Calculated properties

Crystal & Case & Method & Remark & Quadrupole coupling C_Q of ¹⁷O [MHz] \\
\hline
amorphous InGaZnO4 & O atom (bonded to 1 In, 1 Ga and 1 Zn; 3.06 Å from the defect) at an O vacancy holding one H (charge -1; as H on metal; the missing O was bonded to 3 In and 1 Ga; nearest metals In at 1.6 Å, In at 1.8 Å, In at 2.2 Å, Zn at 3.5 Å and Ga at 3.6 Å) & HSE06 on r2SCAN geometries & such values missed their lab check; a learned potential made the glass; metals trap two of the electrons, and in HSE06 such forms are almost never as stable as charge +1; the sign means little, as η is near 1 & 5.10 \\